First-principles data

| Crystal | Symmetry | System | Theory | Remark | Result |
|---|---|---|---|---|---|
| *HCOOH → *COOH + *H on N(CH3)2*-precovered Mo(110), 2.7 N(CH3)2* nm⁻² | - | slab cell with a surface area of 1.12 nm² | harmonic transition-state theory on optB88-vdW//rev-vdW-DF2 | the same calculation in rev-vdW-DF2 missed its lab check on clean surfaces' barriers | log10 k_f(200 °C) in s⁻¹ 10.3; log10 k_f(300 °C) in s⁻¹ 10.9; log10 k_f(400 °C) in s⁻¹ 11.3; log10 of the reverse rate constant in s⁻¹ at 300 °C, per site at unit coverages 3.9 |
| Ga/Ru(10-10) (single adatom) | - | - | transition-state theory on r2SCAN+rVV10 with PBEsol's prefactor | this method missed its lab check on barriers; the program warned about an electronic state; the slab's magnetism may be an artefact | site-to-site jump frequency per path along the easiest direction at 25 °C 960000 s⁻¹; site-to-site jump frequency per path along the easiest direction at 100 °C 2.4e+07 s⁻¹; site-to-site jump frequency per path along the easiest direction at 250 °C 9.4e+08 s⁻¹; site-to-site jump frequency per path along the easiest direction at 400 °C 7.2e+09 s⁻¹ |
| uncovered Cu(111) substrate | - | one impact of a neutral 50 eV Ar atom, angle to normal: 30°, impact parameters: 0.44 Å and 1.77 Å (two top-layer Cu atoms), slab temperature: 0 K, time: at max. force on projectile | r2SCAN molecular dynamics | one trajectory, not a mean | force on the bombarding species 117.0 eV/Å; d(projectile–nearest Cu) 1.26 Å; projectile position along the inward surface normal, with the highest host atom as zero -1.15 Å; kinetic energy E_kin of the bombarding particle 15.40 eV |
| β-Ga2O3 | - | Ca replacing Ga complexed with Ti replacing Ga, charge +1, spin 1/2, on the Ga site with 6 O at a mean 2.00 Å and the Ga site with 6 O at a mean 2.00 Å, about C1 symmetry, nucleus: Ca with 6 O at 2.14 to 2.30 Å, part of the defect, 2.3 Å from the atom with the most spin | HSE | - | Voronoi atomic spin population ρ -0.001 electrons; atomic s spin population ρ_s (PAW sphere) -0.001 electrons; d-projected spin magnetization within the atom's PAW sphere -0.001 electrons |
| combined attack of HF and H3O⁺ on a SiF3-N(CH3)SiH3 cluster representing SiCN with Si–N bond rupture in aqueous medium | - | associative mechanism, not the lowest pathway located, 3 additional explicit waters, preformed etchant complex at 1 mol/L | PBE0-D3(BJ)/SMD//B3LYP-D4 | this method missed its lab check; rough, as a constrained structure stands in for a saddle; ωB97M-V's Si-N barriers are far below those from measured etch rates | largest free energy barrier at 25 °C measured from the reactants or any preceding minimum 56.1 kJ/mol |
| V_O near the a-La2O3/a-SiO2 interface | - | at a depth of 3.1 Å in amorphous La2O3 from interface 1, 4-fold coordinated by La | HSE | one site in one model; the glass itself may hold the carrier; a charge may be bound only by the small cell; this method missed its lab check | thermodynamic charge-state transition energy (0/-1) measured from the valence band top of amorphous La2O3 4.39 eV; trap depth below the conduction band of amorphous La2O3, 0/-1 transition 0.33 eV; thermodynamic charge-state transition energy (0/-1) measured from the valence band top of amorphous SiO2 6.50 eV; trap depth below the conduction band of amorphous SiO2, 0/-1 transition 0.97 eV |
| Sb-doped MgZnO2 (Pmc2₁), 6.25% Sb_Mg, 1.3×10²¹ cm⁻³ | - | ordered alloy, periodic neutral dopants, undoped r2SCAN lattice, site symmetry m, no SOC | TASK on r2SCAN geometries | the same calculation in HSE06 missed its lab check; another form is close in energy, and other methods may prefer it | calculated dopant-induced band-gap change ΔE_g between host-derived band edges 0.204 eV |
| wurtzite AlN | - | Ge replacing Al complexed with S replacing N, charge 0, atom: Al with 3 N at 1.85 to 1.86 Å and 1 S at 2.25 Å, 2.2 Å from the defect | r²SCAN | - | net Bader charge on Al in the ground state 2.40 e; change in Al Bader charge relative to the perfect crystal -0.01 e |
| reactant complex (RC) for the ligand-exchange reaction PtF6 + BCl3 → PtClF5 + BCl2F in the gas phase | - | triplet state | PW6B95-D3(BJ)//ωB97X-D3(BJ) | not checked against measurements; strong spin-orbit coupling is left out | H(298 K) − ΣH(free reactants, 298 K) -111.5 kJ/mol |
| hydroxylated wurtzite ZnO(0001) (5.6 bridging OH nm⁻²) | - | reaction O-SnMe3* + H2O → O-SnMe2(OH)* + CH4 (co-reactant's ligand exchange; following O-H* + SnMe4 → O-SnMe3* + CH4; the grafted Sn is bonded to one O of the surface), in-plane supercell area 1.08 nm² | r2SCAN+rVV10 | this method missed its lab check on barriers; a higher saddle may lie on the way; the barrier may be largely the molecule's release from another site; the polar slab has an unscreened field; the saddle covers only a later part of the step; the saddle covers only part of the step | E_b,rev referenced to the adsorbed products 1.24 eV |
| gas-phase dissociative ionization e⁻ + MoCl(NMe2) → MoCl + NMe2⁺ (rearranged) + 2 e⁻ | - | - | PBE0-D3(BJ)//ωB97X-D3(BJ) | not checked against measurements | reaction threshold energy from thermochemistry at 0 K 8.81 eV |
| beta-Si3N4 (0001) (clean surface) | - | C atom (bonded to 3 H and C; one of 4 alike) of intact adsorbed Zr(NEtMe)4, adsorbate coverage of 0.67 per nm² | r2SCAN+rVV10 | the surface is metastable, as it has a lower form; partly dissociated, with a bond stretched by over 18% | d(C–H) 1.09 Å; bond distance R(C–C) 1.52 Å; height above the topmost non-hydrogen atom of the adsorbate-free surface 2.7 Å |
| interstitial O atom in the vicinity of the a-Al2O3/a-InGaZnO4 interface | - | interface 2, 1.5 Å into a-InGaZnO4, bonds to 1 Al + 1 O (q = 0) and to 1 Al + 2 In (q = -2) | r²SCAN | one site in one model; includes a wider rearrangement of the stack; not converged with the cell's size; the same calculation in HSE06 missed its lab check | effective electron correlation energy, U_eff, of the defect in charge state -1 -0.13 eV |
| an extra Sn atom in amorphous SiOCN with 11% H | - | charge +2, mean over cells' lowest sites | r²SCAN | this method missed its lab check; the glass is a bond-switching model | nearest-neighbor distance of Sn 2.32 Å |
| diamond-cubic Ge | - | substitutional Cu, at the measured lattice, charge -2, spin 1/2, about Cs symmetry, nucleus: Ge with 4 Ge at 2.45 Å, 4.09 Å from the atom with the most spin, mean of 3 alike | r2SCAN on HSE06 geometries | probably depends on the cell's size; sensitive to the k-mesh | Voronoi atomic spin population ρ 0.019 electrons |
| Ge–Sn oxidation by HO2⁻(aq) in GeSn modeled as the GeF3-SnH3 cluster | - | stepwise oxidative pathway, 1 M etchant, 3 added explicit waters | PBE0-D3(BJ)/SMD//B3LYP-D4 | this method missed its lab check | Gibbs energy of the fourth intermediate relative to the separated reactants (with the bond broken and nothing in its place, 25 °C) -33.8 kJ/mol; Gibbs energy of the fifth transition state relative to the separated reactants (Ge-O forms, O-O breaks and H transfer, 25 °C) 22.8 kJ/mol; Gibbs energy ΔG of the post-reactive complex relative to the reactants at infinite separation (25 °C) -393.7 kJ/mol |
| clean m-ZrO2(-111) | - | F atom (bonded to Si, and to Zr of the surface; F-Si 1.67 Å, F-surface Zr 2.35 Å) of intact adsorbed SiF4, adsorbate coverage of 0.75 per nm² | PBEsol ΔSCF on r2SCAN+rVV10 geometries | not checked against measurements; at best metastable, as a reacted form is lower | chemical shift ΔE_b of the fluorine 1s binding energy relative to fluorine bonded to silicon in SiF4 vapour -2.79 eV |
| ScF3(100) at its fivefold site | - | ligand transfer F* + In(CH3)3 → CH3* + InF(CH3)2, which hands CH3 to a top Sc atom (originally bonded to 5 F), 1.62 nm² cell | r2SCAN+rVV10 | not checked against measurements | adsorption energy of the reactant in the initial state, negative when bound -1.66 eV; net reaction energy including product desorption, relative to the separated reactants, for the lowest-energy surface form found 1.50 eV |
| orthorhombic Si2Ti | Cmcm, #63 | Sb diffusion via vacancies, on the Si site, paired with a V_Si, axes a < c < b | optB86b-vdW on r2SCAN geometries | the same calculation in r2SCAN missed its lab check | E_a for diffusion at constant c_v 0.30 eV |
| reaction Al(iPr-amd)(C2H5)2* → Al(C2H5)2* + iPr-amd* on Al/Cu-terminated θ-CuAl2(101) | - | iPr-amd: N,N'-diisopropylacetamidinate | optB88-vdW//rev-vdW-DF2 | the same calculation in rev-vdW-DF2 missed its lab check | reaction barrier measured from the adsorbed reactant 0.16 eV; transition-state energy referenced to the vapor-phase reactant -1.08 eV |
| the gas-phase oxidative addition Ir(Me-amd)(CO)2 + CH4 → IrH(Me-amd)(CH3)(CO)2 | - | Me-amd: N,N'-dimethylacetamidinate | transition-state theory with Eckart tunneling on ωB97M-V//ωB97X-D3(BJ) | this method missed its lab check on rates; may be far slower at low pressure | log10 k_HPL at 100 °C (k in cm³/molecule/s) -33.6; log10 k_HPL at 200 °C (k in cm³/molecule/s) -29.2; log10 k_HPL at 300 °C (k in cm³/molecule/s) -26.3; log10 k_HPL at 400 °C (k in cm³/molecule/s) -24.2 |
| hydroxylated α-cristobalite SiO2(101) (single silanols, 4.9 OH/nm²) | - | band of the bend of OH bonded to Si (mixed with the motion of the slab's own bonds; the lower in wavenumber of 2 such; one mode per cell) at the reacting site after the step O-SiMe3* + ZnEt2 → O-ZnEt* + SiMe3Et (earlier: SiMe3(NMe2) binds at O-H and loses NMe2 as HNMe2), 1.6 nm² per periodic cell | GGA-PBEsol | not checked against measurements; the product may have lower forms; less sure, as it couples to atoms that were held; rough, from few k-points | IR intensity per cell summed over both in-plane directions 88 km/mol |
| polar o-phase (Pca21) ZrO2 (111) film with 6 layers of metal ions and vacuum on both sides | - | P along c, +P face capped with 1 OH⁻ and −P face with 1 H⁺, 1 Sr substituting Zr plus 1 O vacancy per 46 Å² cell, dopants in the top cation layer of the +P face | LDA on r2SCAN+rVV10 geometries | not checked against measurements; includes a lasting rearrangement of the host; sensitive to the arrangement of H | change in vacuum-level discontinuity on dopant incorporation (surface with positive polarization charge minus surface with negative polarization charge) -0.84 eV |
| clean (0001) facet of α-Al2O3 | - | ligand transfer O* + TiF4 → O-TiF3* + F*, which hands F to a top Al atom (originally bonded to 3 O), 1.37 nm² slab cell | transition-state theory on r2SCAN+rVV10 | not checked against measurements; a higher saddle may lie on the way | log10 of the unimolecular rate constant in s⁻¹ at 150 °C, adsorbed state to transition state 11.4; log10 of the unimolecular rate constant in s⁻¹ at 250 °C, adsorbed state to transition state 11.7; log10 of the unimolecular rate constant in s⁻¹ at 350 °C, adsorbed state to transition state 11.9 |